r²SCAN gives a Mo_Ti center in monoclinic TiZr₂HfSi₄ (space group Pm) (sublattice concentration 1/4) a density of electronic states g(E) within roughly 0.4 eV on either side of the Fermi level of 0.344 states/eV per atom.
HSE predicts that tetragonal Al₂SbP (space group P-4m2) (remark: doubtful: it includes the strain energy of another functional's geometry) has a ΔE_mix vs. F-43m AlSb and F-43m AlP of 75.03 meV atom⁻¹.
GGA-PBEsol gives the (0001) face of hexagonal lithium bismuthide (Li₃Bi) (space group P6₃/mmc) (4.2 Å slab) an electron affinity of 2.06 eV.
optB86b-vdW predicts that the (11-20) surface of ScGaN2 (space group P3m1) (10.1 Å film) has an electron affinity of 2.71 eV.
GFN1-xTB (tight binding) gives InGa5P3SbAs2 (space group Pm) an atomic volume of 24.2 A^3/atom.
GGA-PBEsol gives As substituting for S in a sheet of GaS (1 in 18) a largest local magnetic moment (spin contribution) of 0.171 Bohr magnetons.
GGA-PBE predicts that tetragonal HZO (HfZrO₄) (space group P-4m2) has a lattice parameter a of 3.605 Å and a cell length c of 5.262 Å.
r²SCAN predicts that a (100)-oriented orthorhombic NiPdGe₂ surface (space group Pmn2₁) (3.5 Å slab) has a density of electronic states g(E) within roughly 0.2 eV on either side of the Fermi level of 0.613 states/eV per atom.
PET-OMat-S+D3(BJ) (machine-learned potential) predicts that In2Ga2SSe3 (space group Cm) has a lowest zone-center optical phonon frequency (negative if imaginary) of 41.52 cm-1.
r²SCAN+D3(BJ) predicts that a slab cut parallel to the (0001) plane of potassium metal (K) (slab thickness of about 8 Å) has an E_vac − EF of 2.47 eV.
TPSS predicts that monoclinic Sc₅Y₂N₇ (space group C2/m) (remark: doubtful: it includes the strain energy of another functional's geometry) has a formation energy per atom of -1.92 eV/atom.
GGA-PBE gives a (11-20)-oriented rhombohedral InAg₂ surface (space group R3m) (9.1 Å slab) (remark: doubtful: it includes the strain energy of another functional's geometry) a γ_surf of 0.50 J/m2.
LAK gives orthorhombic MoW₂Si₆ (space group Immm) a density of electronic states g(E) within roughly 0.4 eV on either side of the Fermi level of 0.090 states/eV per atom.
PBE+D3(BJ) predicts that a (110)-oriented tetragonal CaSrSbI surface (space group P4/mmm) (9.9 Å slab) has a calculated Eg (direct) of 0.453 eV.
GGA-PBEsol predicts that trigonal Ca₂SrF₆ (space group P-3m1) has a formation energy per atom of -3.95 eV/atom.
SevenNet-0 (machine-learned potential) predicts that cubic AlNb₄Te₈ (space group F-43m) has an atomic volume of 27.5 A^3/atom.
WC gives a (11-20)-oriented rhombohedral Al₅PAs₄ surface (space group R3m) (8.0 Å slab) a calculated Eg (direct) of 1.417 eV.
rev-vdW-DF2 gives a sheet of graphite (C) (space group P63/mmc) (3 layers) a ⟨dNN⟩ of 1.425 Å, a thickness excluding van der Waals radii of 6.703 Å and an average interlayer distance d of 3.351 Å.
GGA-PBE gives wurtzite aluminum antimonide (space group P6₃mc) a lattice parameter a of 4.395 Å and a cell length c of 7.232 Å.
rev-vdW-DF2 gives a Pb_In center in a sheet of GaInSe₃ (doped with 25% lead) a density of electronic states g(E) within roughly 0.4 eV on either side of the Fermi level of 0.136 states/eV per atom.
MACE-MPA-0 (machine-learned potential) predicts that a neutral Se_S center (site 4 of 5) in monoclinic Mo₃WS₅Se₃ (space group Cm) (24-atom simulation cell, with respect to the elemental phases) (remark: doubtful: it includes the strain energy of another functional's geometry) has a formation enthalpy of 0.53 eV.
r²SCAN predicts that monoclinic Ga₆In₂As₅N₃ (space group Pm) has a lattice parameter a of 6.274 Å, a unit cell dimension b of 3.726 Å, a cell length c of 12.96 Å, a mass density of 5.836 g/cc, a ⟨dNN⟩ of 2.158 Å and a conventional-cell β of 90.16 degrees.
r²SCAN+rVV10 gives a (110)-oriented Heusler Co₂MnSi surface (space group Fm-3m) (5.9 Å slab) a density of electronic states g(E) within roughly 0.2 eV on either side of the Fermi level of 0.530 states/eV per atom, an electron spin polarization in an energy window around EF of 17.96 % and a largest local magnetic moment (spin contribution) of 3.596 Bohr magnetons.
LDA gives the (11-20) surface of Cd3SeTe2 (space group P3m1) (6.7 Å film) a calculated Eg (direct) of 1.387 eV.
PBE0 gives an In_Pb center (site 3 of 4) in tetragonal ZnPb₂O₃ (space group P4mm) (doped with 25% indium) a calculated E_LUMO − E_HOMO of 1.043 eV, a net spin magnetisation per cell of 1 Bohr magnetons and a largest local magnetic moment (spin contribution) of 0.318 Bohr magnetons.
LDA predicts that Sb substituting for Se (next to 3 Hf) in HfZrSe4 (space group P-3m1) (1 in 16) (remark: doubtful) has a net spin magnetisation per cell of 0.203 Bohr magnetons and a largest local magnetic moment (spin contribution) of 0.043 Bohr magnetons.
LDA gives a neutral V_Sb center (site 7 of 7) in monoclinic Zr₄GeSb₇ (space group Pm) (24-atom simulation cell, with respect to the elemental phases) (remark: doubtful: it includes the strain energy of another functional's geometry) a formation enthalpy of 1.67 eV.
GGA-PBEsol gives the (001) surface of monoclinic InGaO3 (space group C2/m) (11.8 Å film) a calculated Eg (direct) of 0.636 eV. In the lab, bulk InGaO3 (β-Ga2O3 type, C2/m) shows a band gap of 3.3 eV (approximate).
r²SCAN gives a Hf_Th center in cubic Th₃Y (space group Pm-3m) (sublattice concentration 1/24) a density of electronic states g(E) within roughly 0.4 eV on either side of the Fermi level of 1.489 states/eV per atom.
PBE+D3(BJ) gives a neutral Nb vacancy in NbWS2Se2 (space group P-6m2) (24-atom cell) (remark: doubtful) a density of electronic states g(E) within roughly 0.4 eV on either side of the Fermi level of 0.234 states/eV per atom.
GGA-PBEsol predicts that a (11-20)-oriented rhombohedral CdMgSe₂ surface (space group R3m) (6.4 Å slab) has a ⟨dNN⟩ of 2.545 Å, a z_max − z_min of the slab's atomic positions of 4.653 Å and a shortest interatomic distance of 2.510 Å.
SCAN predicts that the (100) surface of ZrSiSe (space group P4/nmm) (9.0 Å film) has an E_vac − EF of 4.60 eV.